r²SCAN+rVV10 gives tetragonal AcOBr(001) with a cubic BaF₂(110) overlayer a W_sep of 0.221 J/m², a shortest distance across the interface of 3.27 angstrom and a potential step due to the interface dipole of -0.535 eV. r²SCAN+rVV10 predicts that B3 BeTe(110) with a GdFeO3-type SrRuO₃(100) overlayer (remark: this method failed a lab check: work of separation) has a W_sep of 1.83 J/m². r²SCAN+rVV10 predicts that rhombohedral YOF(011̄2) with a cubic BaF₂(111) overlayer, coincidence cell 2 has a W_sep of 0.665 J/m², a shortest distance across the interface of 2.18 angstrom and a potential step due to the interface dipole of -0.666 eV. r²SCAN+rVV10 predicts that α-CaF₂(111) with a hexagonal Tm(101̄1) overlayer (remark: this method failed a lab check: work of separation) has a W_sep of 0.894 J/m².